Calculated properties

Formula & System & Functional & Remark & Nickel 2p3/2 core-electron binding energy shift (ΔCEBE) from the same level in the substrate [eV] \\
\hline
NiSi(010) (clean surface, Pnma indexing, b = shortest axis) & surface Ni atom (bonded to 4 Si, and to Cl of the adsorbate; 0.2 Å above the adsorbate-free surface's top heavy atom) beside reacted SiMe2Cl2 (split into C2H6ClSi (on Ni and Si) and Cl (on Si)), surface coverage 0.89 nm⁻² & PBEsol ΔSCF on r2SCAN+rVV10 geometries & its lab check passed, but had no case like this; the thin slab distorts; the surface is metastable, as it has a lower form; other products may be lower & -0.88 \\